[rev-vdW-DF2] solid C4H14B2Cl6N2Si2 (SMILES C[Si](C)(Cl)[NH+]1[B-](Cl)(Cl)[NH+]([Si](C)(C)Cl)[B-]1(Cl)Cl), crystal type: molecular, space group: Pbca, formula units per cell: 4: nearest Cl–Cl distance between neighbouring molecules = 3.49 angstrom, shortest Cl···N contact between neighbouring molecules = 3.46 angstrom